First-principles data

At the r²SCAN+rVV10 level, a single-layer SnS sheet with the SnS-type lattice (at -2% biaxial strain, uniform polarization reversal at fixed lattice, at the transition state) (remark: not checked against measurements) shows a minimum bond length d(Sn–S) for Sn in 5-fold coordination of 2.55 Å and a d_max(Sn–S) for 5-coordinated Sn of 3.12 Å.